Task: estimate the PBEsol result for the (10-10) surface of BaMg2 in P63/mmc (17.0 Å film).
Answer: surface formation energy 0.52 J/m2

Q: What does PBE give for an isolated sheet of HfS2?
A: The ionization potential is 6.37 eV.

Q: What does LDA give for Bi substituting for Te (site 1 of 4) in Ti3MoSe4Te4 in No. 156 (dopant: Bi, 25%)?
A: The N(E) within ~0.4 eV of E_F is 0.597 states/eV per atom.

Q: What does PBE+rVV10L give for bcc Fe(001) (4.3 Å slab)?
A: The electron work function is 3.86 eV.
When it is measured, the work function is 4.4 eV ((001) face, approximate value).

Q: What does r2SCAN give for a slab cut parallel to the (110) plane of InAs (thickness ≈ 11 Å)?
A: The electron affinity is 4.09 eV.

Q: What does MACE-MPA-0 (machine-learned potential) give for a neutral Si-on-Rh antisite (11-fold site) in Rh3Si2 in No. 164 (supercell of 30 atoms, under silicon-rich conditions)?
A: The energy of formation is 1.07 eV.

Q: What does rev-vdW-DF2 give for Ga substituting for Al (14-fold site) in PtNi2Al3 in Cmmm (8.33% Ga)?
A: The N(E) within ~0.4 eV of E_F is 0.393 states/eV per atom.

Task: estimate the LDA result for a neutral Si-on-W antisite in W2MoSi6 in No. 69 (27-atom cell, chemical potentials of the pure elements) (remark: doubtful: it includes the strain energy of another functional's geometry).
Answer: energy of formation 4.48 eV

Q: What does CHGNet 0.3.0+D3(BJ) (machine-learned potential) give for the (100) surface of YSc2InN4 in I-4m2 (11.6 Å film)?
A: The surface formation energy is 0.90 J/m2.

Q: What does PBE0@PBE give for an isolated sheet of InS in No. 187 (1 ML)?
A: The calculated band gap is 3.41 eV.
Measurements on bulk InS (orthorhombic, Pnnm) find a band gap of 1.9 eV.

Q: What does PET-OMat-S (machine-learned potential) give for Ni3Sn2Sb2 in No. 12?
A: The lowest optical-branch frequency at the BZ center (negative for an imaginary mode) is 87.90 cm⁻¹.

Q: What does HSEsol give for a sheet of TiSnS2Te2?
A: The calculated band gap is 0.00 eV.

Task: estimate the PET-OMat-S (machine-learned potential) result for La substituting for Ba (5-fold site) in Ba5Al5Pb in P-6m2 (1 in 15).
Answer: substitutional energy -0.10 eV

Q: What does PBEsol give for the (100) surface of AgNiIn in I4mm (4.7 Å film)?
A: The surface formation energy is 1.36 J/m2.

Q: What does r2SCAN give for NaTl-type LiZn(111) (3.5 Å slab)?
A: The electron work function is 2.93 eV.

Q: What does GFN1-xTB (tight binding) give for P substituting for S in MoSSe in P-6m2 (25% P) (remark: doubtful: it relaxed to a cell whose proportions differ from the given one's by over 8%)?
A: The calculated highest occupied to lowest unoccupied eigenvalue gap is 0.000 eV.